Calculated properties

| crystal | case | theory | E − E(R3m) [meV per atom] |
|---|---|---|---|
| 6H-SiC | initial space group P63mc | PBEsol | -628.7 |